DFT results

[r2SCAN meta-GGA] Cu2ZnO2 (space group I4/mmm): theoretical density = 4.19 g/cm^3, energy relative to competing phases = 160 meV atom⁻¹
[revTPSS] Nb₁₂CdSb₃ (space group Fm3̄): theoretical density = 9.08 g/cm^3, DOS at EF = 1.32 per eV per atom
[r²SCAN+rVV10] NaIrSe₂ (space group P6₃/mmc): theoretical density = 7.52 g/cm^3, energy relative to competing phases = 27 meV atom⁻¹, energy of cohesion = 4.24 eV/atom
[r2SCAN meta-GGA] Tb₅YN₄ (space group P3̄m1): theoretical density = 8.37 g/cm^3, DOS at EF = 0.242 per eV per atom
[r2SCAN meta-GGA] Cs₃Ag (space group Cmcm), spin-restricted: theoretical density = 2.64 g/cm^3, energy of cohesion = 1.19 eV/atom, DOS at EF = 0.705 per eV per atom
[r2SCAN meta-GGA] Li₄Ca₂LaTe₂ (space group P4/nmm), spin-restricted: theoretical density = 3.22 g/cm^3, energy of cohesion = 2.91 eV/atom, DOS at EF = 0.445 per eV per atom
[r²SCAN+U] Mg3MnO4 (space group Cmmm): theoretical density = 4.08 g/cm^3, energy relative to competing phases = 21 meV atom⁻¹
[r2SCAN meta-GGA] Ba₂HgGe (space group Fm3̄m): theoretical density = 6.62 g/cm^3, energy of cohesion = 2.74 eV/atom, DOS at EF = 0.04 per eV per atom
[r2SCAN meta-GGA] CaGaTiN₃ (space group Cc): theoretical density = 4.10 g/cm^3, energy relative to competing phases = 51 meV atom⁻¹, energy of cohesion = 5.26 eV/atom
[r2SCAN meta-GGA] Ba₂NbSbO₆ (space group R3): theoretical density = 5.92 g/cm^3, energy relative to competing phases = 105 meV atom⁻¹, energy of cohesion = 5.69 eV/atom
[r2SCAN meta-GGA] SrOs4B4 (space group P42/n): theoretical density = 12.77 g/cm^3, energy of cohesion = 6.84 eV/atom, DOS at EF = 0.781 per eV per atom
[r2SCAN meta-GGA] CaMg8Ag4 (space group I4/mmm): theoretical density = 4.05 g/cm^3, energy relative to competing phases = 11 meV atom⁻¹, energy of cohesion = 2.26 eV/atom, DOS at EF = 0.42 per eV per atom
[r2SCAN meta-GGA] Zn₂Ge₅N₈ (space group Cmc2₁): theoretical density = 5.74 g/cm^3, energy relative to competing phases = 72 meV atom⁻¹, energy of cohesion = 4.23 eV/atom
[r2SCAN meta-GGA] YSc2Zr2N5 (space group R-3m): theoretical density = 5.85 g/cm^3, energy relative to competing phases = 22 meV atom⁻¹, DOS at EF = 0.20 per eV per atom
[r2SCAN meta-GGA] Ca4Ir6O19 (space group I23): theoretical density = 7.19 g/cm^3, energy relative to competing phases = 36 meV atom⁻¹, energy of cohesion = 5.15 eV/atom, DOS at EF = 0.19 per eV per atom
[r2SCAN meta-GGA] Ag₃Zn₅Al₃ (space group R3m): theoretical density = 7.10 g/cm^3, energy relative to competing phases = 40 meV atom⁻¹, energy of cohesion = 2.43 eV/atom, DOS at EF = 0.27 per eV per atom
[r2SCAN meta-GGA] Pd₄Si (space group Cmmm): theoretical density = 9.95 g/cm^3, energy relative to competing phases = 20 meV atom⁻¹, energy of cohesion = 4.69 eV/atom, DOS at EF = 0.37 per eV per atom [observed: Pd4Si (triclinic, P-1): density = 10.67 g/cm³ (calculated from X-ray cell)]
[r2SCAN meta-GGA] Zr₉O₂N₄ (space group P3̄c1): theoretical density = 6.97 g/cm^3, energy relative to competing phases = 29 meV atom⁻¹, energy of cohesion = 6.90 eV/atom, DOS at EF = 0.37 per eV per atom
[r²SCAN+U] hübnerite (manganese tungsten oxide): theoretical density = 7.22 g/cm^3, energy relative to competing phases = -96 meV atom⁻¹ [observed: density = 7.12 g/cm³ (huebnerite, natural mineral)]
[r²SCANh] Cu6Cr3RhMo4O24 (space group R-3): theoretical density = 5.95 g/cm^3, energy relative to competing phases = 34 meV atom⁻¹
[r2SCAN meta-GGA] CdZnSbAs (space group P212121): theoretical density = 5.92 g/cm^3, energy of cohesion = 2.08 eV/atom
[r2SCAN meta-GGA] Bi₄Ta₆Nb₁₂O₁₃ (space group P4/mmm): theoretical density = 9.76 g/cm^3, energy relative to competing phases = 65 meV atom⁻¹, energy of cohesion = 6.47 eV/atom, DOS at EF = 0.39 per eV per atom
[DFT (PBEsol)] CsCl-type rhodium aluminide: theoretical density = 8.22 g/cm^3, energy relative to competing phases = -171 meV atom⁻¹, DOS at EF = 0.23 per eV per atom [observed: density = 8.1 g/cm³ (X-ray)]
[r2SCAN meta-GGA] BAsO3 (space group Pna21): theoretical density = 3.24 g/cm^3, energy of cohesion = 5.36 eV/atom
[r²SCAN+D4] ordered WSe₀.₅S₁.₅ (space group P6̄m2): theoretical density = 7.87 g/cm^3, energy relative to competing phases = 16 meV atom⁻¹
[r²SCAN+U] SrHfV₂O₈ (space group P1̄): theoretical density = 5.69 g/cm^3, energy relative to competing phases = 34 meV atom⁻¹
[r2SCAN meta-GGA] NbIn4 (space group Im-3m): theoretical density = 6.60 g/cm^3, energy relative to competing phases = 85 meV atom⁻¹, energy of cohesion = 3.22 eV/atom, DOS at EF = 0.36 per eV per atom
[r2SCAN meta-GGA] NiPt6I14 (space group Cmce): theoretical density = 6.45 g/cm^3, energy relative to competing phases = 58 meV atom⁻¹, energy of cohesion = 2.85 eV/atom, DOS at EF = 0.00 per eV per atom
[r2SCAN meta-GGA] MgTiNb2O8 (space group P2), no spin: theoretical density = 4.87 g/cm^3, energy of cohesion = 6.54 eV/atom
[r²SCAN+rVV10] LuSc5Au6Sb8 (space group P1): theoretical density = 9.54 g/cm^3, energy relative to competing phases = 36 meV atom⁻¹, energy of cohesion = 4.25 eV/atom
[r²SCAN+rVV10] SrLa₃Sb₄Te₄ (space group P4mm): theoretical density = 6.62 g/cm^3, energy relative to competing phases = 88 meV atom⁻¹, energy of cohesion = 4.36 eV/atom, DOS at EF = 0.52 per eV per atom
[r2SCAN meta-GGA] Mg₂AlB₄O (space group R3̄m): theoretical density = 3.11 g/cm^3, energy relative to competing phases = 24 meV atom⁻¹, energy of cohesion = 5.18 eV/atom, DOS at EF = 0.05 per eV per atom